When Na6AlF12 in R-3 is calculated with r2SCAN meta-GGA, the mean atomic volume is 12.7 Å^3/atom.

When Ba₃NiON₂ in P4/mmm is calculated with r2SCAN meta-GGA, the ΔE to next VB (same spin) is 0.00 eV.